Simulation summary

Crystal & Space group & Theory & Result & experiment \\
\hline
CrNb$_{14}$N$_{15}$ (chromium niobium nitride) & P$\bar{6}$2m & r2SCAN meta-GGA & calculated density 7.62 g/cm³; decomposition energy (negative if stable) 31 meV per atom; cohesive energy per atom 6.79 eV atom⁻¹; DOS(E$_F$) 0.18 per eV per atom & - \\
ScTaF8 & P21 & r²SCAN+rVV10 & calculated density 5.38 g/cm³; cohesive energy per atom 5.77 eV atom⁻¹ & - \\
AgBr (silver bromide) & F$\bar{4}$3m & r2SCAN meta-GGA & calculated density 5.11 g/cm³; decomposition energy (negative if stable) 32 meV per atom; cohesive energy per atom 2.52 eV atom⁻¹ & AgBr (Fm-3m): cohesive energy 477 kJ/mol (heats of formation); AgBr (cubic, Fm-3m): density 6.44 g/cm³ \\
Sc4Si & Pbcm & r2SCAN meta-GGA & calculated density 3.03 g/cm³; decomposition energy (negative if stable) 106 meV per atom; cohesive energy per atom 4.48 eV atom⁻¹; DOS(E$_F$) 0.66 per eV per atom & - \\
AgHgCl$_4$ (silver mercury chloride) & P2$_1$/c & r²SCAN+rVV10 & calculated density 4.99 g/cm³; decomposition energy (negative if stable) 32 meV per atom; cohesive energy per atom 2.18 eV atom⁻¹; DOS(E$_F$) 0.32 per eV per atom & - \\
MgZr2CN2 & R3m & r2SCAN meta-GGA & calculated density 5.29 g/cm³; decomposition energy (negative if stable) 107 meV per atom; cohesive energy per atom 6.35 eV atom⁻¹ & - \\
FeCoZnCuS$_4$ & Pc & r²SCAN+rVV10 & calculated density 4.24 g/cm³; decomposition energy (negative if stable) 35 meV per atom; cohesive energy per atom 4.10 eV atom⁻¹ & - \\
ZrNbO4 & P-1 & r2SCAN meta-GGA & calculated density 6.02 g/cm³; decomposition energy (negative if stable) 43 meV per atom; cohesive energy per atom 7.14 eV atom⁻¹; DOS(E$_F$) 0.08 per eV per atom & - \\
V$_3$BaNS$_4$ & Pmmn & r2SCAN meta-GGA & calculated density 4.23 g/cm³; decomposition energy (negative if stable) 67 meV per atom; cohesive energy per atom 5.11 eV atom⁻¹ & - \\
VSb & Cmcm & r²SCAN+rVV10 & calculated density 6.91 g/cm³; cohesive energy per atom 4.14 eV atom⁻¹; DOS(E$_F$) 0.19 per eV per atom & - \\
CrCoAl2 & P4/mmm & r2SCAN meta-GGA & calculated density 5.27 g/cm³; decomposition energy (negative if stable) 29 meV per atom; cohesive energy per atom 4.20 eV atom⁻¹; DOS(E$_F$) 0.27 per eV per atom & - \\
Li$_4$CoFeS$_4$ (lithium cobalt iron sulfide) & I222 & r2SCAN meta-GGA & calculated density 2.77 g/cm³; cohesive energy per atom 3.79 eV atom⁻¹ & - \\
ScAg$_2$SbO$_5$ & I4/mmm & r²SCAN+rVV10 & calculated density 5.52 g/cm³; decomposition energy (negative if stable) 284 meV per atom; cohesive energy per atom 4.58 eV atom⁻¹ & - \\
Bi$_2$O$_3$ (bismuth oxide) & P3$_2$21 & r2SCAN meta-GGA & calculated density 6.89 g/cm³; decomposition energy (negative if stable) 106 meV per atom; cohesive energy per atom 3.80 eV atom⁻¹ & Bi2O3 (bismite, P21/c): density 9 g/cm³; Bi2O3 (monoclinic, P21/c): cohesive energy 3.573 eV per atom (0 K) \\
Mo$_{15}$S$_{19}$ (molybdenum sulfide) & P6$_3$/m & r2SCAN meta-GGA & calculated density 4.81 g/cm³; decomposition energy (negative if stable) 73 meV per atom; cohesive energy per atom 4.88 eV atom⁻¹; DOS(E$_F$) 0.52 per eV per atom & - \\
NiHfSe$_4$ (nickel hafnium selenide) & P6$_3$/mmc & r²SCAN+rVV10 & calculated density 6.94 g/cm³; decomposition energy (negative if stable) 112 meV per atom; cohesive energy per atom 4.57 eV atom⁻¹; DOS(E$_F$) 0.29 per eV per atom & - \\